{"compound": "ScTl₂BiS₄", "space_group": "#10", "system": "neutral hydrogen in an interstitial position (Hᵢ), periodic cell with 32 atoms", "method": "HSE", "calculated widest gap near the Fermi level [eV]": 1.255, "calculated gap between filled and empty levels [eV]": 0.000}
{"compound": "(100)-oriented K₂MnI₅ surface", "space_group": "#107", "system": "4.2 Å thick layer", "method": "HSE", "largest spin moment on one atom [μB]": 4.321}
{"compound": "Ti4Si2CN", "space_group": "P-3m1", "system": "neutral Ti vacancy (next to 3 N), 32-atom cell", "method": "r²SCAN", "density of states within about 0.4 eV of the Fermi level [states/eV per atom]": 0.382}
{"compound": "Hg2Zn5S6Te", "space_group": "R3m", "system": "F substituting for S (site 2 of 6), 1 in 18", "method": "HSE", "calculated gap between filled and empty levels [eV]": 0.000}
{"compound": "WMoTe4", "system": "Cr substituting for W in a sheet, 1 in 6", "method": "r²SCAN", "substitution energy [eV]": 0.4}
{"compound": "Nb₃Co₄Ge₄", "space_group": "#71", "method": "MACE-MPA-0 (machine-learned potential)", "volume [Å³/atom]": 14}
{"compound": "MgLa2Zn3In4", "space_group": "P-4m2", "system": "neutral In-on-Zn antisite (4-fold site), 30-atom cell", "method": "r²SCAN", "mean outward shift of the defect site's first shell of neighbours [Å]": 0.122, "largest shift of a host atom [Å]": 0.127}
{"compound": "(112̄0)-oriented BaBi₂O₆ surface", "space_group": "#162", "system": "5.6 Å thick layer", "method": "HSE", "calculated band gap [eV]": 2.9, "measured": "bulk BaBi2O6 (PbSb2O6 type, P-31m): band gap 1.93 eV"}
{"compound": "(110)-oriented FeAuSb₄ surface", "space_group": "#10", "system": "6.3 Å thick layer", "method": "PBEsol+DMFT", "largest lasting moment of a d shell in the paramagnet [μB]": 0.376, "largest instantaneous moment of a d shell [μB]": 1.756, "mass enhancement of the quasiparticles": 1.289}
{"compound": "PtPd3Ag2", "space_group": "P21/m", "system": "(100) surface, 7.9 Å film", "method": "GGA-PBEsol", "density of states within about 0.2 eV of the Fermi level [states/eV per atom]": 1.141}
{"compound": "orthorhombic indium monosulfide", "method": "HSE", "remark": "doubtful: it relaxed to a cell whose proportions differ from the given one's by over 8%", "calculated widest gap near the Fermi level [eV]": 2.542, "calculated gap between filled and empty levels [eV]": 2.542, "measured": "band gap 2.07 eV (β, orthorhombic, indirect)"}
{"compound": "BeCdO₂", "space_group": "#122", "system": "nitrogen-on-oxygen substitution (N_{O}), 5% N substitution", "method": "r2SCAN+D3(BJ)", "net spin moment of the cell [μB]": 1, "largest spin moment on one atom [μB]": 0.532}